Simulation summary

Cr substituting for Ag in AgAlO2 [P63/mmc] (1 in 8) was studied in PBEsol+DMFT, where its largest lasting moment of a d shell in the paramagnet equals 4.621 μB and its largest instantaneous moment of a d shell equals 4.663 μB.